rVV10 run on trigonal SnMoS2Se2 (P3m1) finished: density of states within about 0.4 eV of the Fermi level = 0.479 states/eV per atom
r²SCAN+rVV10 run on orthorhombic V2CN (Amm2) finished: density of states within about 0.4 eV of the Fermi level = 0.412 states/eV per atom